Calculated properties

According to r2SCAN+rVV10, the band of the umbrella of CH3 bonded to N (6 modes per cell) at the reacting site after the step O-SiMe3* + Sn(NMe2)4 → O-Sn(NMe2)3* + SiMe3(NMe2) (earlier: SiMe3(NMe2) binds at O-H and loses NMe2 as HNMe2) on Q³ α-cristobalite SiO2(101) surface (4.9 SiOH nm⁻²) (A_cell = 1.6 nm²) (remark: not checked against measurements; the product may have lower forms) has an infrared intensity (per cell, field normal to the surface) of 2.5 km/mol.